Simulation summary

Compound; Symmetry; System; Functional; r2SCAN E_ads(CO₂, molecular) [eV]
LiCu3; Pmmn; (001) surface; r2SCAN; -0.92
Zr3ON3; I-43m; (100) surface; r2SCAN; -1.76
orthorhombic palladium boride (Pd₃B); Pnma; (001)-oriented surface; r2SCAN; -0.19
orthorhombic Mn₃SnBi intermetallic; Pnma; (011)-oriented surface; r2SCAN; -1.01
Mg2Cr8Pd9Pt4Ag; P4/mmm; (001) surface; r2SCAN; -0.90
cubic Hf₃As₃Te; I4̄3m; (100)-oriented surface; r2SCAN; -0.33
monoclinic Li₄Rh₄Pd₈Ge₃Si₃; C2/m; (100)-oriented surface; r2SCAN; -0.33
cubic InBi (indium bismuthide); F4̄3m; (110)-oriented surface; r2SCAN; -0.14
trigonal calcium bismuth sulfide (CaBi₆S₉); P3̄1m; (0001)-oriented surface; r2SCAN; -0.24
cubic LiRh₃Cu₄In₈ intermetallic; Pm3̄m; (110)-oriented surface; r2SCAN; -0.94
antiperovskite Ni₃GaN; -; (100)-oriented surface; r2SCAN; -0.23
cubic magnesium rhodium phosphide (Mg₄Rh₇P₆); Im3̄m; (111)-oriented surface; r2SCAN; -0.72
InAlBi2; I-42d; (102) surface; r2SCAN; -0.37